Simulation summary

r2SCAN+rVV10 predicts that C10H6I2 in Cc has a C46 of 2.1 GPa.
r2SCAN+U predicts that MoP4O12 in P-1 has a C11 of 88.6 GPa, a C12 of 26.5 GPa, a C13 of 19.4 GPa, a C22 of 76.2 GPa, a C23 of 19.0 GPa and a C33 of 44.1 GPa.
r2SCAN predicts that TbAl in Pbcm has a C44 of 46.0 GPa, a C55 of 35.7 GPa and a C66 of 55.1 GPa.
r2SCAN+rVV10 gives BaGa2GeSe6 in P1 a C24 of 3.7 GPa, a C25 of 2.0 GPa, a C26 of -8.7 GPa, a C34 of -4.0 GPa, a C35 of 5.6 GPa and a C36 of 2.8 GPa.
r2SCAN gives RbHTeOF4 in C2/c a C11 of 39.2 GPa, a C12 of 10.3 GPa, a C13 of 5.6 GPa, a C22 of 40.5 GPa, a C23 of 11.0 GPa and a C33 of 36.1 GPa.
r2SCAN+rVV10 gives C16H28N2O5 in P1 a C44 of 5.1 GPa, a C55 of 14.2 GPa, a C66 of 6.8 GPa, a C14 of -1.5 GPa, a C15 of -4.2 GPa and a C16 of 2.8 GPa.
r2SCAN gives Y2Fe3Al in R-3m a C11 of 176 GPa, a C12 of 49.8 GPa, a C13 of 41.5 GPa, a C33 of 149 GPa, a C44 of 48.2 GPa and a C14 of -1.2 GPa.
r2SCAN gives SrNb4O8 in Cm a C44 of 99.9 GPa, a C55 of 115 GPa, a C66 of 103 GPa, a C15 of -41.7 GPa, a C25 of -9.6 GPa and a C35 of -35.9 GPa.